DFT results

SnNi4Hf [No. 216] (+1% equibiaxial strain in (001)) was studied in PET-OMAD-S (machine-learned potential), where its ΔE vs. the undeformed cell equals 1.668 meV atom⁻¹ and its mean in-plane normal stress in the tension-positive convention equals 2.012 GPa. MnFe4 [I4/mmm] (+2% biaxial strain in the (001) plane) was studied in CHGNet 0.3.0 (machine-learned potential) (remark: doubtful: it relaxed to a cell whose proportions differ from the given one's by over 8%), where its ΔE vs. the undeformed cell equals 0.918 meV atom⁻¹ and its mean in-plane normal stress in the tension-positive convention equals 0.550 GPa. Within SevenNet-l3i5 (machine-learned potential), Ge3Sn [P-3m1] (+1.6% biaxial strain in the (0001) plane, other dimensions held) is found to have a ΔE vs. the undeformed cell of 4.769 meV atom⁻¹ and a mean in-plane normal stress in the tension-positive convention of 1.747 GPa. ZrGeO4 [No. 31] (+3% biaxial strain in (100), no Poisson relaxation) was studied in rigid-ion Morse (force field), where its ΔE vs. the undeformed cell equals 35.87 meV atom⁻¹ and its mean in-plane normal stress in the tension-positive convention equals 15.93 GPa. SnSi2O6 [No. 5] (-2.4% equibiaxial strain in (010)) was studied in rigid-ion Morse (force field) (remark: doubtful: it relaxed to a cell whose proportions differ from the given one's by over 8%), where its ΔE vs. the undeformed cell equals 3.852 meV atom⁻¹ and its mean in-plane normal stress in the tension-positive convention equals -1.814 GPa. Within MACE-MPA-0 (machine-learned potential), IrO2 [No. 136] (-1.5% equibiaxial strain in (001)) is found to have a ΔE vs. the undeformed cell of 6.331 meV atom⁻¹ and a mean in-plane normal stress in the tension-positive convention of -6.289 GPa. Within DFT (PBE), fluorite CdF2 [Fm-3m] (+0.8% biaxial strain in the (111) plane) is found to have a ΔE vs. the undeformed cell of 0.309 meV atom⁻¹ and a mean in-plane normal stress in the tension-positive convention of 0.664 GPa. Within PBE+D3(BJ), Pt3TeSe5 [No. 156] (+4.5% biaxial strain in (0001), no Poisson relaxation) is found to have a ΔE vs. the undeformed cell of 55.27 meV atom⁻¹ and a mean in-plane normal stress in the tension-positive convention of 8.973 GPa. Cd3PbSe4 [No. 8] (+1.2% equibiaxial strain in (100)) was studied in DFT (LDA), where its ΔE vs. the undeformed cell equals 1.521 meV atom⁻¹ and its mean in-plane normal stress in the tension-positive convention equals 0.834 GPa. Within CHGNet 0.3.0 (machine-learned potential), Ti2VWSi8 [C222] (-2% biaxial strain in the (001) plane) is found to have a ΔE vs. the undeformed cell of 7.804 meV atom⁻¹ and a mean in-plane normal stress in the tension-positive convention of -4.873 GPa. Mn2Ba2Sb2O [No. 194] (-1.5% [0001] uniaxial strain, lateral dimensions fixed) was studied in PET-OMat-S (machine-learned potential), where its ΔE vs. the undeformed cell equals 1.243 meV atom⁻¹ and its applied uniaxial stress (σ > 0 for tension) equals -0.918 GPa. tetragonal perovskite RuSrO3 [No. 140] (+3% [110] uniaxial strain, lateral dimensions fixed) was studied in DFT (PBE) (remark: doubtful), where its ΔE vs. the undeformed cell equals 8.657 meV atom⁻¹.